Simulation summary

We ran PBEsol on HSE06 geometries on the complex formed by zirconium replacing aluminum and sulfur replacing nitrogen (Zr(Al)–S(N)) in aluminium nitride (charge -1, spin 1/2, about C1 symmetry, nucleus: Al with 3 N at 1.85 to 1.87 Å and 1 S at 2.18 Å, 3.76 Å from the atom with the most spin) (remark: the ground state is unsure; the isotropic part lacks core polarization) and found that its isotropic ²⁷Al hyperfine coupling a is 36.6 MHz and its axial ²⁷Al hyperfine coupling b (A∥ = a + 2b) is 2.44 MHz. When the complex formed by the hydrogen interstitial and calcium replacing aluminum (H(i)–Ca(Al)) in corundum (aluminium oxide) (charge +2, spin 1, about C1 symmetry, nucleus: Al with 6 O at 1.80 to 2.12 Å, 5.85 Å from the atom with the most spin) is calculated with r²SCAN on HSE06 geometries (remark: the isotropic part lacks core polarization), the isotropic ²⁷Al hyperfine coupling a is -9.20 MHz and the axial ²⁷Al hyperfine coupling b (A∥ = a + 2b) is 0.19 MHz.